DFT results

We ran transition-state theory on r²SCAN+rVV10 on the reaction [C6H6N]* + Ru(EtCp)2 → EtCp* + [C6H6N]Ru(EtCp) (Ru(EtCp)2 = bis(ethylcyclopentadienyl)ruthenium) at a full inhibitor layer of aniline (bound by aniline → C6H6N* + ½ H2; 5.4 per nm²), less one molecule per cell, on bare Cu(111) (1.48 nm² cell, gas at 10 Pa) (remark: not checked against measurements; a higher saddle may lie on the way; a surface atom is drawn up, over an unknown barrier; an inhibitor lifts off the surface, over an unknown barrier; from a constrained structure, not a true saddle; the products lie above the transition state; with estimated vibrations) and found that its log10 of the prefactor of the reaction from the adsorbed state in s⁻¹ (250 °C) is 13.9 and its log10 of the rate constant of the reaction from the adsorbed state in s⁻¹ (250 °C) is -23.7. We ran transition-state theory on r²SCAN+rVV10 on the reaction [C5H15N2Si]* + Hf(NMe2)4 → NMe2* + [C5H15N2Si]Hf(NMe2)3* (Hf(NMe2)4 = tetrakis(dimethylamido)hafnium) at a full inhibitor layer of tris(dimethylamino)(methyl)silane (bound by SiMe(NMe2)3 → SiC5H15N2* + C2H6N*; 1.3 per nm²) on clean W(110) surface (1.48 nm² cell, gas at 10 Pa) (remark: not checked against measurements; from a constrained structure, not a true saddle; with estimated vibrations) and found that its log10 of the prefactor of the reaction from the adsorbed state in s⁻¹ (250 °C) is 8.5 and its log10 of the rate constant of the reaction from the adsorbed state in s⁻¹ (250 °C) is -26.2. We ran transition-state theory on r²SCAN+rVV10 on the reaction HfCl4 → HfCl3* + Cl* at a full inhibitor layer of acetic acid (bound by AcOH → C2H3O2* + ½ H2; 5.2 per nm²) on distorted cubic TaN(100), bare (1.54 nm² cell, gas at 10 Pa) (remark: not checked against measurements; its electronic state is in doubt; the ideal slab's distortion is peculiar to this cell; with estimated vibrations) and found that its log10 of the prefactor of the reaction from the adsorbed state in s⁻¹ (250 °C) is 11.6 and its log10 of the rate constant of the reaction from the adsorbed state in s⁻¹ (250 °C) is -4.2. We ran transition-state theory on r²SCAN+rVV10 on the reaction O-H* + CoCp(CO)2 → O-Co(CO)2* + CpH (CoCp(CO)2 = dicarbonyl(cyclopentadienyl)cobalt) on a-HfO2 (6.7 OH/nm²) (1.19 nm² cell, gas at 10 Pa) (remark: this method missed its lab check on sticking probabilities; one patch of a glass that a learned potential made; other bonds change too; the saddle may be that of another motion; with estimated vibrations) and found that its log10 of the prefactor of the reaction from the adsorbed state in s⁻¹ (250 °C) is 13.1 and its log10 of the rate constant of the reaction from the adsorbed state in s⁻¹ (250 °C) is -5.8. When the reaction O-[C6H11]* + MoO2Cl2 → O-MoOCl2(O[C6H11])* at a full inhibitor layer of 3-hexyne (bound by hexyne + H* → C6H11*; 2.7 per nm²), less one molecule per cell, on native oxide of tungsten, modeled as amorphous WO3 with 4.1 OH per nm² (1.46 nm² cell, gas at 10 Pa) is calculated with transition-state theory on r²SCAN+rVV10 (remark: not checked against measurements; one patch of a glass that a learned potential made; with estimated vibrations), the log10 of the prefactor of the reaction from the adsorbed state in s⁻¹ (400 °C) is 12.0 and the log10 of the rate constant of the reaction from the adsorbed state in s⁻¹ (400 °C) is -1.5. We ran transition-state theory on r²SCAN+rVV10 on the reaction Hf(NEtMe)4 → Hf(NEtMe)3* + NEtMe* (opening one of the surface's Si-N bonds; Hf(NEtMe)4 = tetrakis(ethylmethylamido)hafnium) on Si3N4 (amorphous, 4.3 F and 4.3 NH per nm² of surface) (1.16 nm² cell, gas at 10 Pa) (remark: this method missed its lab check on sticking probabilities; a higher saddle may lie on the way; a lower path may exist; crowded by its periodic images; its edge-sharing tetrahedra may be unusually reactive; one patch of a glass that a learned potential made; the slab has a lower form) and found that its log10 of the prefactor of the reaction from the adsorbed state in s⁻¹ (250 °C) is 12.4. We ran transition-state theory on r²SCAN+rVV10 on the reaction [C6H5O]* + MoCl5 → Cl* + [C6H5O]MoCl4 at a full inhibitor layer of phenol (bound by phenol → C6H5O* + ½ H2; 5.6 per nm²) on clean TiN(100) (1.78 nm² cell, gas at 10 Pa) (remark: not checked against measurements; from a constrained structure, not a true saddle; its electronic state is in doubt; the adsorbed precursor is ionized, so this holds only at about one per cell; with estimated vibrations) and found that its log10 of the prefactor of the reaction from the adsorbed state in s⁻¹ (400 °C) is 10.8 and its log10 of the rate constant of the reaction from the adsorbed state in s⁻¹ (400 °C) is -35.9. When the reaction [C6H6N]* + Hf(MeCp)2Me2 → Me* + [C6H6N]Hf(MeCp)2Me* (Hf(MeCp)2Me2 = dimethylbis(methylcyclopentadienyl)hafnium) at a full inhibitor layer of aniline (bound by aniline → C6H6N* + ½ H2; 1.9 per nm²), less one molecule per cell, on clean Ru(0001) surface (1.57 nm² cell, gas at 10 Pa) is calculated with transition-state theory on r²SCAN+rVV10 (remark: not checked against measurements; from a constrained structure, not a true saddle; the true top may be higher; with estimated vibrations), the log10 of the prefactor of the reaction from the adsorbed state in s⁻¹ (250 °C) is 13.1 and the log10 of the rate constant of the reaction from the adsorbed state in s⁻¹ (250 °C) is 2.1. We ran transition-state theory on r²SCAN+rVV10 on the reaction HfCl4 → HfCl3* + Cl* at a full inhibitor layer of aniline (bound by aniline + OH* → C6H6N* + H2O; 3.3 per nm²), less one molecule per cell, on hydroxylated hexagonal La2O3(0001) slab with a surface OH concentration of 10.0 nm⁻² (1.20 nm² cell, gas at 10 Pa) (remark: not checked against measurements; from a constrained structure, not a true saddle; the inhibitors move aside, over an unknown barrier; the slab has a lower form; the surface has many forms, and lower ones may exist; with estimated vibrations) and found that its log10 of the prefactor of the reaction from the adsorbed state in s⁻¹ (250 °C) is 13.1 and its log10 of the rate constant of the reaction from the adsorbed state in s⁻¹ (250 °C) is 8.9. When the reaction [C4H9S]* + Ru(EtCp)2 → EtCp* + [C4H9S]Ru(EtCp) (Ru(EtCp)2 = bis(ethylcyclopentadienyl)ruthenium) at a full inhibitor layer of butanethiol (bound by BuSH → C4H9S* + ½ H2; 7.0 per nm²), less one molecule per cell, on clean Rh(111) surface (0.99 nm² cell, gas at 10 Pa) is calculated with transition-state theory on r²SCAN+rVV10 (remark: not checked against measurements; an inhibitor lifts off the surface, over an unknown barrier; from a constrained structure, not a true saddle; r2SCAN+rVV10's magnetism here may be an artefact; the reference layer relaxed to a lower form; with estimated vibrations), the log10 of the prefactor of the reaction from the adsorbed state in s⁻¹ (250 °C) is 13.0 and the log10 of the rate constant of the reaction from the adsorbed state in s⁻¹ (250 °C) is -53.9. We ran transition-state theory on r²SCAN+rVV10 on the reaction O-H* + Ru(EtCp)2 → O-Ru(EtCp)* + EtCpH (Ru(EtCp)2 = bis(ethylcyclopentadienyl)ruthenium) at a full inhibitor layer of phenylphosphonic acid (bound by PhPO3H2 + OH* → PC6H6O3* + H2O; 3.4 per nm²) on a-SiO2 (4.1 OH/nm²) (1.45 nm² cell, gas at 10 Pa) (remark: not checked against measurements; a structure isn't fully relaxed; from a constrained structure, not a true saddle; one patch of a glass that a learned potential made; the slab has a lower form; with estimated vibrations) and found that its log10 of the prefactor of the reaction from the adsorbed state in s⁻¹ (250 °C) is 11.1 and its log10 of the rate constant of the reaction from the adsorbed state in s⁻¹ (250 °C) is -85.4. We ran transition-state theory on r²SCAN+rVV10 on the reaction C6H15Si* + H2 → C6H16Si + H* at a full inhibitor layer of butyl(dimethylamino)dimethylsilane (bound by SiMe2(nBu)(NMe2) + H* → SiC6H15* + C2H7N; 2.7 per nm²) on a-Al2O3 (7.2 OH/nm²) (1.11 nm² cell, gas at 10 Pa) (remark: this method missed its lab check on layers' densities and losses; one patch of a glass that a learned potential made; the slab has a lower form; with estimated vibrations) and found that its log10 of the prefactor of the reaction from the adsorbed state in s⁻¹ (250 °C) is 11.6 and its log10 of the rate constant of the reaction from the adsorbed state in s⁻¹ (250 °C) is -10.1. When the reaction [C3H9O3Si]* + Ru(tmm)(CO)3 → [C3H9O3Si]Ru(tmm)(CO)2* + CO (Ru(tmm)(CO)3 = tricarbonyl(trimethylenemethane)ruthenium) at a full inhibitor layer of trimethoxy(propyl)silane (bound by Si(nPr)(OMe)3 → SiC6H15O3* + ½ H2; 1.4 per nm²) on clean Co(0001) surface (1.47 nm² cell, gas at 10 Pa) is calculated with transition-state theory on r²SCAN+rVV10 (remark: not checked against measurements; an upper limit; from a constrained structure, not a true saddle; the true top may be higher; with estimated vibrations), the log10 of the prefactor of the reaction from the adsorbed state in s⁻¹ (250 °C) is 12.5 and the log10 of the rate constant of the reaction from the adsorbed state in s⁻¹ (250 °C) is -9.1. We ran transition-state theory on r²SCAN+rVV10 on the reaction MoCl5 → MoCl4* + Cl* at a full inhibitor layer of (dimethylamino)dimethyl(3,3,3-trifluoropropyl)silane (bound by SiMe2(C2H4CF3)(NMe2) → SiC7H15NF3* + ½ H2; 2.0 per nm²) on clean Mo(110) surface (1.54 nm² cell, gas at 10 Pa) (remark: not checked against measurements; from a constrained structure, not a true saddle; the adsorbed precursor is ionized, so this holds only at about one per cell; the top may be a constrained point on the way into the layer; with estimated vibrations) and found that its log10 of the prefactor of the reaction from the adsorbed state in s⁻¹ (400 °C) is 12.4 and its log10 of the rate constant of the reaction from the adsorbed state in s⁻¹ (400 °C) is 5.0. We ran transition-state theory on r²SCAN+rVV10 on the reaction O-H* + Hf(NMe2)4 → O-Hf(NMe2)3* + HNMe2 (Hf(NMe2)4 = tetrakis(dimethylamido)hafnium) at a full inhibitor layer of acetic acid (bound by AcOH + OH* → C2H3O2* + H2O; 4.1 per nm²), less one molecule per cell, on native oxide of molybdenum, modeled as amorphous MoO3 with 4.1 OH per nm² (1.46 nm² cell, gas at 10 Pa) (remark: not checked against measurements; a structure isn't fully relaxed; from a constrained structure, not a true saddle; its electronic state is in doubt; one patch of a glass that a learned potential made; the reference layer relaxed to a lower form; the true top may be higher; with estimated vibrations) and found that its log10 of the prefactor of the reaction from the adsorbed state in s⁻¹ (250 °C) is 13.1. We ran transition-state theory on r²SCAN+rVV10 on the reaction Hf(NMe2)4 → Hf(NMe2)3* + NMe2* (Hf(NMe2)4 = tetrakis(dimethylamido)hafnium) at a full inhibitor layer of aniline (bound by aniline + OH* → C6H6N* + H2O; 4.9 per nm²) on hydroxylated wurtzite ZnO(0001), with 5.6 bridging OH per nm² (1.44 nm² cell, gas at 10 Pa) (remark: not checked against measurements; from a constrained structure, not a true saddle; the polar slab has an unscreened field; with estimated vibrations) and found that its log10 of the prefactor of the reaction from the adsorbed state in s⁻¹ (250 °C) is 7.7 and its log10 of the rate constant of the reaction from the adsorbed state in s⁻¹ (250 °C) is -67.0.